Calculated properties

AlLuH4F2 in I4/mmm by HSE06 hybrid DFT -> cell volume per atom 14 A^3/atom
Co2SrN2 in I4/mcm, neutral Vac_Co defect, 30 atoms per supercell, pure elements as reference by DFT (PBEsol) -> defect formation energy 1.3 eV
Ni4CrZr in F-43m, neutral Ni_Cr defect, supercell of 24 atoms by PBEsol+DMFT (remark: not the ground state) -> largest local d moment surviving at long times in the paramagnet 4.111 μ_B, largest instantaneous d-electron local moment 4.232 μ_B
LaTiMnB2 in F222 by BLYP (remark: doubtful: it includes the strain energy of another functional's geometry) -> alloy formation enthalpy from the I4/mmm parent compounds LaMn2B2 and LaTi2B2 56.48 meV/atom
Hf4Si4TeS3 in I4mm by DFT (PBEsol) -> alloy formation enthalpy from the P4/nmm parent compounds HfSiS and HfSiTe 56.71 meV/atom
Pd3IrAs8 in R-3, Si_As defect (next to 1 As and 3 Pd), 1/16 substitution by DFT (PBEsol) -> substitution energy E_sub 0.3 eV
MoTaS3Te in Imm2, neutral Vac_S defect (site 2 of 3), 24 atoms per supercell, pure elements as reference by HSE06 hybrid DFT (remark: doubtful: it includes the strain energy of another functional's geometry) -> defect formation energy 3.4 eV
CuIrMo6 in Pm-3, neutral Vac_Mo defect, 32 atoms per supercell, pure elements as reference by PET-OMat-S (machine-learned potential) -> defect formation energy 2.6 eV